{"formula": "gaseous dmae", "case": "name: 2-dimethylaminoethoxyl radical", "xc": "B2GP-PLYP-D3(BJ)//ωB97X-D3(BJ)", "adiabatic electron affinity [eV]": 1.82}
{"formula": "gaseous Mo(EtCp)(CO)2(NO)", "case": "name: dicarbonyl(ethylcyclopentadienyl)(nitrosyl)molybdenum", "xc": "B2GP-PLYP-D3(BJ)//ωB97X-D3(BJ)", "remark": "not checked against measurements; spin-contaminated", "adiabatic electron affinity [eV]": 0.24, "anion vertical detachment energy [eV]": 1.02}
{"formula": "gaseous TeH(vinyl)", "case": "name: hydrido(vinyl)tellurium", "xc": "B2GP-PLYP-D3(BJ)//ωB97X-D3(BJ)", "remark": "not checked against measurements; the ion is at best metastable", "adiabatic electron affinity [eV]": -0.31, "anion vertical detachment energy [eV]": 1.13}
{"formula": "gaseous RhCp(chd)", "case": "name: (1,3-cyclohexadiene)(cyclopentadienyl)rhodium", "xc": "PBE0-D3(BJ)//ωB97X-D3(BJ)", "remark": "not checked against measurements; the ion is at best metastable", "adiabatic electron affinity (the anion is rearranged) [eV]": -0.32, "anion vertical detachment energy (the anion is rearranged) [eV]": 1.46}
{"formula": "gaseous GeMe3(acac)", "case": "name: (acetylacetonato)trimethylgermane", "xc": "ωB97M-V//ωB97X-D3(BJ)", "remark": "not checked against measurements; the ion is at best metastable", "adiabatic electron affinity [eV]": -0.02, "anion vertical detachment energy [eV]": 0.56}
{"formula": "gaseous CHFClI", "case": "name: chlorofluoroiodomethane", "xc": "ωB97M-V//ωB97X-D3(BJ)", "remark": "not checked against measurements", "adiabatic electron affinity (the anion is in loosely held pieces) [eV]": 1.33}
{"formula": "gaseous NFCl", "case": "name: chlorofluoronitrogen", "xc": "r2SCAN-D4//ωB97X-D3(BJ)", "remark": "not checked against measurements; a ground state's spin is unsure", "adiabatic electron affinity (the anion is in loosely held pieces) [eV]": 1.65, "anion vertical detachment energy (the anion is in loosely held pieces) [eV]": 3.58}
{"formula": "gaseous PH2(OSiMe3)", "case": "name: (trimethylsiloxy)phosphine", "xc": "B2GP-PLYP-D3(BJ)//ωB97X-D3(BJ)", "remark": "not checked against measurements; the ion is at best metastable", "adiabatic electron affinity [eV]": -0.54, "anion vertical detachment energy [eV]": 1.95}
{"formula": "gaseous SiMe", "case": "name: methylsilicon", "xc": "PBE0-D3(BJ)//ωB97X-D3(BJ)", "remark": "this method's mean absolute error is over its lab check's limit", "adiabatic electron affinity [eV]": 0.90}
{"formula": "gaseous Os(OH)3", "case": "name: trihydroxoosmium", "xc": "ωB97M-V//ωB97X-D3(BJ)", "remark": "not checked against measurements; a ground state's spin is unsure", "adiabatic electron affinity [eV]": 1.13, "anion vertical detachment energy [eV]": 1.28}
{"formula": "gaseous OiPr", "case": "name: isopropoxyl radical", "xc": "B2GP-PLYP-D3(BJ)//ωB97X-D3(BJ)", "adiabatic electron affinity [eV]": 1.78}
{"formula": "gaseous MoF3", "case": "name: molybdenum trifluoride", "xc": "r2SCAN-D4//ωB97X-D3(BJ)", "remark": "not checked against measurements; a ground state's spin is unsure", "adiabatic electron affinity [eV]": 1.17, "anion vertical detachment energy [eV]": 2.23}
{"formula": "gaseous TeHF", "case": "name: fluorohydridotellurium", "xc": "B2GP-PLYP-D3(BJ)//ωB97X-D3(BJ)", "adiabatic electron affinity [eV]": 1.16}
{"formula": "gaseous SiEt", "case": "name: ethylsilicon", "xc": "PBE0-D3(BJ)//ωB97X-D3(BJ)", "remark": "this method's mean absolute error is over its lab check's limit", "adiabatic electron affinity [eV]": 0.96}
{"formula": "gaseous MoMe(CO)2", "case": "name: dicarbonyl(methyl)molybdenum", "xc": "ωB97M-V//ωB97X-D3(BJ)", "remark": "not checked against measurements; a ground state's spin is unsure", "adiabatic electron affinity [eV]": 1.53, "anion vertical detachment energy [eV]": 2.37}
{"formula": "gaseous Nb(OMe)3", "case": "name: trimethoxoniobium", "xc": "B2GP-PLYP-D3(BJ)//ωB97X-D3(BJ)", "remark": "not checked against measurements; spin-contaminated", "adiabatic electron affinity [eV]": -0.16, "anion vertical detachment energy [eV]": 0.24}